Computed values

Compound, Functional, Remark, "Change in enthalpy on reaction, ΔH, at 298 K [eV]"
reaction NiCp2(g) + 1/3 (CH3)2NNH2(g) → Ni(s) + 2 CpH(g) + 2/3 HCN(g), ωB97M-V with measured sublimation enthalpies, this method missed its lab check, -0.04
reaction CoCp(CO)2(g) + 2 Al(C2H5)3(g) → CoAl(s) + AlCp(g) + 4 C2H4(g) + 2 C2H6(g) + 2 CO(g) + H2(g), ωB97M(2) with measured sublimation enthalpies and rev-vdW-DF2's formation energy of the solid, the same calculation in ωB97M-V missed its lab check, 4.35